In$_5$N$_2$As$_3$ in R3m, no. 160; PET-OMAD-S (machine-learned potential); bulk elastic modulus: 70 GPa